DFT results

| compound | symmetry | case | theory | remark | result |
|---|---|---|---|---|---|
| SnGeSeTe | Pm | - | SevenNet-l3i5 (machine-learned potential) | without LO-TO splitting | highest optical phonon frequency at Γ 142 cm^-1 |
| tetragonal WMoN (tungsten molybdenum nitride) | #129 | - | vdW-DF2 | - | atomic volume 12.9 Å^3/atom |
| orthorhombic HCoO2 | #36 | - | r²SCAN+rVV10 | - | calculated band gap E_g 0.99 eV |
| YSH | P63/mmc | +1% biaxial strain in the (11-20) plane | PET-OMat-S (machine-learned potential) | - | lowest optical-branch frequency at the BZ center (negative for an imaginary mode) 113.9 cm^-1 |
| tetragonal ordered Ga0.2Al0.8P0.4As0.6 | #119 | - | HSE06 | - | calculated smallest direct gap 2.284 eV |
| monoclinic KRb2Sc3Te6 (potassium rubidium scandium telluride) | #8 | - | AK13 | - | mean high-frequency relative permittivity 6.087; directionally averaged long-wavelength refractive index 2.467 |
| rhombohedral RuPt intermetallic | #166 | - | PET-OMat-S (machine-learned potential) | without LO-TO splitting | highest optical phonon frequency at Γ 250 cm^-1 |
| rhombohedral ordered Cs1.5Na1.5P | #166 | - | r2SCAN | - | atomic volume 38.7 Å^3/atom |
| rhombohedral VMoF6 (vanadium molybdenum fluoride) | #148 | +0.75% uniaxial strain along [11-20] | r2SCAN | without LO-TO splitting | highest optical phonon frequency at Γ 528 cm^-1 |
| cubic MgScPdNi intermetallic | #216 | - | SOGGA | - | ΔE_f -0.52 eV atom⁻¹ |
| K3BiF6 | R3 | - | SevenNet-l3i5 (machine-learned potential) | - | ΔE_f -2.74 eV atom⁻¹ |
| orthorhombic WIr2Rh intermetallic | #63 | - | PBEsol | - | atomic volume 14.1 Å^3/atom |